Calculations on InGa₃S₄ (space group Pm) with PBEsol yield a static dielectric constant of 14.7.
Calculations on rhombohedral LaAlO3 (space group R-3c) (+0.75% shear strain between [1-100] and [11-20]) with r²SCAN yield a static dielectric constant of 26.7. As measured, unstrained LaAlO3 (R-3c) has a static permittivity of 24 (single crystal, 300 K, at 10 GHz).
Calculations on LiZn₂ScO₄ (space group I-42m) with r²SCAN+D3(BJ) yield a static dielectric constant of 7.9.
Calculations on SiC₂N₄ (space group Pn-3m) (at 3 GPa) with r²SCAN yield a static dielectric constant of 4.5.
Calculations on KZnAuSe₂ (space group Cmme) with r²SCAN+D3(BJ) yield a static dielectric constant of 12.2.
With r²SCAN, we obtain for Mg2Te3O (space group P21) a static dielectric constant of 15.9.
With r²SCAN, we obtain for CsK2Br3 (space group Immm) a static dielectric constant of 5.8.
With r²SCAN+D4, we obtain for AgZn₂AlSO₃ (space group Cm) a static dielectric constant of 9.5.
Calculations on CsKLi4LaAcAs4 (space group Cm) with r²SCAN yield a static dielectric constant of 18.7.
With r²SCAN, we obtain for Ga₂STe₂ (space group Imm2) a static dielectric constant of 11.1.
With PBEsol, we obtain for MgZrIrIn (space group F-43m) (-3% uniaxial strain along [110]) (remark: doubtful) a static dielectric constant of 36.4.
With PBEsol, we obtain for NaBaSeF (space group P4/nmm) a static dielectric constant of 11.4.
With PBEsol, we obtain for YInO₂S (space group P4mm) a static dielectric constant of 12.8.
With PBEsol, we obtain for Rb₂AuCuSe₂ (space group C2/m) (on the lattice of Cs2AuCuSe2) a static dielectric constant of 10.7.
Calculations on NaPbTeF (space group P4/nmm) (at 6 GPa) with PBEsol yield a static dielectric constant of 32.6.
Calculations on Au3VSSe3 (space group R3m) with PBEsol (remark: doubtful) yield a static dielectric constant of 11.1.
Calculations on Li6S2Se (space group I4/mmm) (-1.5% biaxial strain in the (001) plane) with PBEsol yield a static dielectric constant of 7.4.
Calculations on La4Ti3O12 (space group R-3) (+2.4% biaxial strain in the (11-20) plane) with PBEsol yield a static dielectric constant of 89.0.
Calculations on Li₂MgGeTe₄ (space group I-4) (-1% biaxial strain in the (001) plane) with r²SCAN yield a static dielectric constant of 8.2.
Calculations on CaSn2Te3 (space group Immm) with PBEsol (remark: doubtful) yield a static dielectric constant of 98.8.
With PBEsol, we obtain for CaMgSe₂ (space group R-3m) a static dielectric constant of 14.1.
With PBEsol, we obtain for CuScSiTe₄ (space group I-4) (remark: doubtful) a static dielectric constant of 13.1.
With r²SCAN+D3(BJ), we obtain for Mg₃CdO₄ (space group Pmmm) (-0.75% uniaxial strain along [100]) a static dielectric constant of 15.0.
Calculations on KYPo₂ (space group P6₃/mmc) with r²SCAN yield a static dielectric constant of 13.0.